DFT results

wurtzite GaN, manganese-on-gallium substitution paired with an arsenic-on-nitrogen substitution, charge -1, spin 5/2, about C3v symmetry, nucleus: N with 4 Ga at 1.96 to 1.99 Å, 2.68 Å from the atom with the most spin
functional: PBEsol on HSE06 geometries
¹⁴N isotropic hyperfine coupling constant: 7.14 MHz
nitrogen-14 anisotropic hyperfine parameter (A∥ − a)/2: 0.36 MHz
quadrupolar coupling constant C$_{Q}$ for nitrogen-14: 0.11 MHz
Voronoi spin population of the atom: 0.053 electrons

c-BN, chromium-on-boron substitution, charge +1, spin 1, about Td symmetry, nucleus: N with 3 B at 1.56 Å and 1 Cr at 1.77 Å, 1.77 Å from the atom with the most spin, mean of 4 alike
functional: PBEsol on HSE06 geometries
¹⁴N isotropic hyperfine coupling constant: -3.29 MHz
nitrogen-14 anisotropic hyperfine parameter (A∥ − a)/2: -0.79 MHz
quadrupolar coupling constant C$_{Q}$ for nitrogen-14: -0.55 MHz
Voronoi spin population of the atom: 0.005 electrons